DFT results

[r²SCAN] MgSnP2O7 (space group P21/c): E_f = -2.38 eV per atom
[r²SCAN] orthorhombic Pd3Zn5 (space group Cmmm): E_f = -0.47 eV per atom
[r²SCAN] Mg8Zr (space group I4/mmm): E_f = 0.04 eV per atom
[r²SCAN] monoclinic NaLiTeS3 (space group P2_1/m): E_f = -0.73 eV per atom
[r²SCAN] UOs4B4 (space group I41/acd): E_f = -0.33 eV per atom
[r²SCAN] monoclinic LaUO2(CN2) (space group Cm): E_f = -2.12 eV per atom
[r²SCAN] Cu3Si (space group Cmmm): E_f = 0.02 eV per atom [measured: Cu3Si (phase not stated): formation enthalpy = -13.6 kJ/mol]
[r2SCAN+U] SrHfVO5 (space group C2/c): E_f = -3.25 eV per atom
[r²SCAN] MnNiPd2 (space group P4/mmm): E_f = -0.28 eV per atom
[r2SCAN+rVV10] orthorhombic Tl5SbS4Cl2 (space group Amm2): E_f = -0.62 eV per atom
[r2SCAN+rVV10] cubic Cs3BiO3 (space group P2_13): E_f = -1.55 eV per atom
[r2SCAN+rVV10] monoclinic K3DyAs2S8 (space group C2/c): E_f = -1.08 eV per atom
[r²SCAN] trigonal MgGaIO6 (space group P-31c): E_f = -1.43 eV per atom
[r²SCAN] tetragonal Zr4GaSn (space group P4/mcc): E_f = -0.51 eV per atom
[r²SCAN] Pd4PtAg (space group Fddd): E_f = -0.03 eV per atom
[r2SCAN+rVV10] Ba4Rh2AgZn (space group P-6m2): E_f = -0.23 eV per atom
[r2SCAN+rVV10] rhombohedral Na4La3CeSe8 (space group R-3m): E_f = -2.00 eV per atom
[r²SCAN] tetragonal TiTa2Si2 (space group P4/mbm): E_f = -0.73 eV per atom
[r²SCAN] tetragonal ordered Hf2.5Zr0.5Zn2 (space group P4/mmm): E_f = -0.18 eV per atom
[r²SCAN] monoclinic Y2PdSn2 (space group C2/m): E_f = -0.91 eV per atom
[r2SCAN+rVV10] AlPSe4 (space group C2/c): E_f = -0.45 eV per atom
[r²SCAN] Cu2O (space group Cmcm): E_f = -0.39 eV per atom [measured: Cu2O (cuprite, Pn-3m): formation enthalpy = -170.7 kJ/mol (298.15 K)]
[r2SCAN+rVV10] monoclinic NaLiInBr3 (space group P2_1/m): E_f = -1.37 eV per atom
[r²SCAN] tetragonal ordered Ba0.2Ca0.8Mg (space group P4/mmm): E_f = -0.07 eV per atom